Calculated properties

1. hydroxylated α-cristobalite SiO2(101) (single silanols, 4.9 OH/nm²), band of the Si-O stretch of OH bonded to Si (mixed with the motion of the slab's own bonds; bend of OH bonded to Si; the lower in wavenumber of 2 such; one mode per cell) at the reacting site before the step Zn-O-H* + Hf(NMe2)4 → Zn-O-Hf(NMe2)3* + HNMe2 (earlier: ZnMe2 binds at O-H and loses Me as CH4, then H2O replaces the grafted group's Me with OH, releasing CH4), A_cell = 1.6 nm²: PBEsol (remark: such values missed their lab check in r2SCAN+rVV10) harmonic wavenumber 894 cm-1